Computed values

Task: estimate the RPBE on rescaled PBEsol geometries result for adsorbed atomic Se on the (111) surface of Cu (Fm-3m) (unreconstructed, with the A step (close-packed, with a square microfacet), on the vicinal (557) surface with terraces 12.4 Å wide, one Se per 7.6 Å of step) (remark: not checked against measurements).
Answer: binding energy to the step (from its best terrace site to its best step site, positive if it gathers at steps) 0.37 eV, change in the step energy per length (on moving the Se from the terrace to the step) -47 meV/Å, log10 of the ratio of its best step site's occupancy to its best terrace site's (dilute Boltzmann estimate at 25 °C) 6.2, log10 of the ratio of its best step site's occupancy to its best terrace site's (dilute Boltzmann estimate at 200 °C) 3.9 and log10 of the ratio of its best step site's occupancy to its best terrace site's (dilute Boltzmann estimate at 400 °C) 2.8